According to PBEsol, monoclinic In4N2PSb (space group Pm) has an electronic density of states near the Fermi level (within about 0.4 eV) of 0.173 states/eV per atom, a Voigt–Reuss–Hill shear modulus of 26.22 GPa, an E_Hill of 70.54 GPa, a highest Gamma-point phonon wavenumber of the calculated cell of 488.6 cm⁻¹, a formation energy referenced to the Pmm2 phases of In4N3Sb and In4P3Sb of 28.11 meV atom⁻¹ and a Voigt-Reuss-Hill Poisson ratio ν_VRH of 0.345.
At the r2SCAN level, tetragonal BaGe3Pt (space group I4mm) shows an electronic density of states near the Fermi level (within about 0.2 eV) of 0.332 states/eV per atom.
According to r2SCAN, orthorhombic Ba5P4 (space group Cmce) (+3% (001) biaxial strain, out-of-plane dimension fixed) has a mean high-frequency relative permittivity of 7.923 and a polarization-averaged long-wavelength refractive index of 2.815.
At the PBEsol level, Fr2LuAgBr6 (space group Fm-3m) (+1.5% uniaxial strain along [110]) shows a lowest optical phonon frequency at Γ (imaginary shown as negative) of 15.03 cm⁻¹, a mean high-frequency relative permittivity of 3.910 and a polarization-averaged long-wavelength refractive index of 1.977.
According to r2SCAN, monoclinic ordered BaZn0.5Cd1.5AlSi (space group C2) has a heat of formation of -0.30 eV atom⁻¹.
At the PBEsol level, Ca2MgAsSb (space group Cmc21) (at 6 GPa) (remark: doubtful) shows a mean high-frequency relative permittivity of 11.06 and a polarization-averaged long-wavelength refractive index of 3.325.
At the SOGGA level, tetragonal BaC2Fe2 (space group I4/mmm) ((001) in-plane biaxial strain of +3%) shows an atomic volume of 13.9 A^3/atom.
At the HSE06 level, orthorhombic AlMg2Ti (space group F222) shows an atomic volume of 19.3 A^3/atom.